Simulation summary

We ran HSEsol on Si substituting for Cu (next to 4 Al and 4 Cu) in beta1-Cu3Al (Fm-3m) (1 in 24) and found that its electronic density of states near the Fermi level (within about 0.4 eV) is 0.213 states/eV per atom.